DFT results

Sr₂Zn (I4/mmm)
functional: LDA
heat of formation: -0.12 eV per atom

NiAuIn (Imma)
functional: HSE06
heat of formation: -0.15 eV per atom

ordered Hf₁.₅Zr₀.₅Pd (P4mm)
functional: LDA
remark: doubtful: it includes the strain energy of another functional's geometry
heat of formation: -0.51 eV per atom

Ti3V3Mo2WCo3 (Imm2)
functional: SevenNet-0 (machine-learned potential)
heat of formation: -0.22 eV per atom

ordered Mg₀.₅Hg₀.₅Se (P2₁/m)
functional: MS2
remark: doubtful: it includes the strain energy of another functional's geometry
heat of formation: -0.73 eV per atom

Ba₂CaMg₆Sb₆ (P3̄1m)
functional: MS0
remark: doubtful: it includes the strain energy of another functional's geometry
heat of formation: -0.79 eV per atom

Cu₂InAlS₄ (I4̄2m)
functional: r2SCAN
heat of formation: -0.82 eV per atom

Ta₂CoP (Amm2)
functional: PBEsol
heat of formation: -0.69 eV per atom

B₄N₂PAs (P3m1)
functional: RPA@r2SCAN
heat of formation: -0.15 eV per atom

CuSnSbTe (R3m)
functional: PBEsol
heat of formation: -0.03 eV per atom

Ti4InC2P (P-6m2)
functional: PBEsol
heat of formation: -0.93 eV per atom

Zr3ZnC (Pm-3m)
functional: LDA
heat of formation: -0.46 eV per atom

InB₃Sb₂As₂ (Cm)
functional: PBEsol
heat of formation: 0.38 eV per atom

Au2P2Se3S (Cm)
functional: MS-B86bl
remark: doubtful: it includes the strain energy of another functional's geometry
heat of formation: 0.04 eV per atom

La₆Tl₃In (Pmm2)
functional: r2SCAN
heat of formation: -0.48 eV per atom

sodium hydrogen selenide (NaHSe) (Ama2)
functional: r2SCAN
heat of formation: -0.70 eV per atom
experiment: NaHSe (II, R-3m): formation enthalpy = -27.8 kcal/mol

ScIr₂NiB (P4/mmm)
functional: HSE06
heat of formation: -0.78 eV per atom

CdC₂N₂Se₂ (C2/c)
functional: LDA
heat of formation: 0.27 eV per atom

Cd₃MgS₂Se₂ (P3m1)
functional: PET-OMat-S (machine-learned potential)
heat of formation: -0.79 eV per atom

TaAg₂ (Cmcm)
functional: PET-OMat-S (machine-learned potential)
heat of formation: 0.39 eV per atom

LaYAgZn (F4̄3m)
functional: r2SCAN
heat of formation: -0.31 eV per atom

C₂I₄S₂ (P2₁/c)
functional: PET-MAD-S 1.6+D3(BJ) (machine-learned potential)
heat of formation: 0.28 eV per atom

ordered Sn₀.₂₅Ge₁.₇₅C (C2)
functional: PET-MAD-S 1.6 (machine-learned potential)
heat of formation: 0.55 eV per atom

W₂IrRu (P4/mmm)
functional: LDA
heat of formation: -0.13 eV per atom

ordered ZrS₁.₅Te₀.₅ (P3m1)
functional: r2SCAN-L
remark: doubtful: it includes the strain energy of another functional's geometry
heat of formation: -1.55 eV per atom

Ga5PN2Sb2 (R3m)
functional: r2SCAN+D4
heat of formation: 0.02 eV per atom

NbPt2Zn3 (P4/mmm)
functional: TM
heat of formation: -0.39 eV per atom

KAg₂CuO₂ (I4/mmm)
functional: r2SCAN
heat of formation: -0.48 eV per atom

Ta₄Ge₃P (C2)
functional: OFR2
heat of formation: -0.26 eV per atom

GaSbSSe₃ (P1)
functional: PBEsol
heat of formation: -0.22 eV per atom

CsKPdBr4 (I-4m2)
functional: PBEsol
heat of formation: -1.30 eV per atom

HfTi₂Au (P4/mmm)
functional: RPA@r2SCAN
heat of formation: -0.23 eV per atom